First-principles data

L12 Al3Sc(111) / 7 atomic planes of Ta-terminated rock-salt TaN(111) / L12 Al3Sc(111) junction, listed from the bottom up, matched at 4:13:4 surface cells, strained by up to 2.1%, each crystal's close-packed rows turned from the last one's by 14° then 14°, the two leads twinned | DFT-r2SCAN (remark: an idealized interface) | interfacial separation between TaN and the underlying Al3Sc: 2.40 Å | minimum Al–N separation across the lower Al3Sc/TaN interface: 3.56 Å | minimum Al–Ta separation across the lower Al3Sc/TaN interface: 2.64 Å | minimum Sc–N separation across the lower Al3Sc/TaN interface: 3.79 Å | minimum Sc–Ta separation across the lower Al3Sc/TaN interface: 2.85 Å
the gas-phase reaction Mo(OEt)6 → Mo(OEt)5 + OEt | ωB97M-V//PBE0-D3(BJ) (remark: not checked against measurements) | reaction enthalpy for bond cleavage at 298 K: 201.8 kJ mol⁻¹ | reaction Gibbs free energy at 298 K and 1 bar: 136 kJ mol⁻¹ | reaction Gibbs free energy at 500 K and 1 bar: 90 kJ mol⁻¹ | reaction Gibbs free energy at 700 K and 1 bar: 45 kJ mol⁻¹
4H-SiC (11-20) surface with the remaining sites H-covered, reaction Al(CH3)3(g) → Al(CH3)2* + CH3* (dissociative adsorption; Al(CH3)2 goes to the C atom and CH3 to the Si atom) at two bonded surface atoms (bare Si and bare C), 1.07 nm² cell | r²SCAN+rVV10 | ZPE(adsorbed state before reaction) − ZPE(separated reactants): 0.01 eV | zero-point correction to ΔE_rxn, from the separated reactants to the product: 0.07 eV
β-Si3N4(0001) with 6.0 OH and 6.0 NH per nm², tricarbonyl(1,3-cyclohexadiene)ruthenium adsorbed, 1.50 nm² cell | r²SCAN+rVV10 (remark: the slab has a lower form) | shift in the slab cell's dipole moment caused by adsorption (positive end towards vacuum counted as positive): 0.38 e Å | ZPE correction to the adsorption energy: 0.02 eV | entropy change upon adsorption within the harmonic approximation, T = 250 °C, p = 1 bar: -192 J/(mol K)
SH⁻ formation from AlCl(SH) by gas-phase DEA with loss of neutral AlCl | PBE0-D3(BJ)//ωB97X-D3(BJ) (remark: not checked against measurements) | minimum energy thermochemically required for the reaction at 0 K: -0.04 eV
the reaction Al(C2H5)F2* → AlF2* + C2H5* on Al-terminated RuAl(100) | r²SCAN+rVV10//rev-vdW-DF2 (remark: the same calculation in rev-vdW-DF2 missed its lab check) | activation energy from the adsorbed reactant: 1.61 eV | TS energy vs. gas-phase reactant: -1.20 eV
CH3CC(a) → CH2CC(a) + H(a) on the Si-terminated (111) face of CoSi2 | rev-vdW-DF2 | dTS(C-H), breaking bond: 1.83 Å | TS imaginary mode frequency with a frozen slab (absolute value): 545 cm⁻¹ | net atomic Bader charges summed over the adsorbate in the transition state: -1.82 e | ΔZPE‡ (forward): -0.18 eV
H-adsorbed Ru(0001) (θ = 4.0 H/nm², initially adsorbate-free surface), reaction 1/2 H2(g) → H(surface), 0.76 nm² cell | RPBE//r²SCAN+rVV10 (remark: r2SCAN+rVV10 missed its lab check) | average reaction energy from zero to this coverage: -0.46 eV | average ΔE of reaction over the coverage range from 1.3 per nm² to the present coverage: -0.48 eV
surface reaction cyclo[CH(SiH3)CHCHCHCH]* → cyclo[CH(SiH2)CHCHCHCH]* + H* on a δ-Ni2Si(100) surface terminated by Ni (axes chosen so that b < a < c) | optB88-vdW//rev-vdW-DF2 (remark: not checked against measurements) | surface reaction energy ΔE, each adsorbate in its own cell: -0.02 eV
amorphous Ga-Zn oxide (Ga:Zn = 5:1), O atom (bonded to 4 Ga; to 3 Ga without the defect; 3.72 Å from the defect) at an O vacancy (charge 0; the missing O was bonded to 3 Ga; nearest metals Ga at 1.5 Å, Ga at 1.6 Å, Ga at 2.2 Å, Ga at 3.4 Å and Ga at 3.7 Å) | LAK on r²SCAN geometries (remark: such values missed their lab check; a learned potential made the glass) | ¹⁷O quadrupolar coupling constant C_Q: 2.92 MHz
a-In–Ga–Zn–O with cation ratio In:Ga:Zn = 5:1:6, O atom (of those within 4 Å) whose 1s level changes most at an O vacancy (charge 0) | r²SCAN with half a core hole (remark: such values missed their lab check; a learned potential made the glass; some sites may ionize in a larger cell; some sites include a lasting rearrangement of the glass) | change in centroid energy of an atom's O K-edge absorption on introducing the defect, average of 15 sites: -0.05 eV | O K-edge XAS center-of-mass shift relative to the same atom with no defect (bottom of the range over 15 sites): -0.41 eV | defect-induced shift of the O K-edge XAS centroid for the same atom (highest of 15 sites): 0.29 eV | O K-edge NEXAFS centroid shift scatter (1σ, N = 15 sites): 0.19 eV
amorphous SiO2 with 4.1 OH per nm², band of the O-H stretch of OH bonded to Si (2 modes per cell) at the reacting site before the step O-H* + SiMe3Cl → O-SiMe2Cl* + CH4, 1.5 nm² cell | DFT-PBEsol (remark: such values missed their lab check in r2SCAN+rVV10; one small patch, and a learned potential made the glass) | ω_harm (intensity-weighted mean): 3742 cm⁻¹